We ran PBEsol ΔSCF on r2SCAN geometries on a C–N defect pair (C$_{\mathrm{S}}$–N$_{\mathrm{S}}$) in molybdenite (MoS$_{2}$) in P6$_{3}$/mmc (2H polytype, at the measured lattice, charge -1, atom: Mo with 1 C at 2.02 Å, 1 N at 2.04 Å and 4 S at 2.38 to 2.39 Å, 2.0 Å from the defect) (remark: such values missed their lab check, which had only other elements) and found that its E$_{B}$(Mo 3d) − E$_{B}$(Mo 3d, perfect crystal) is -0.55 eV.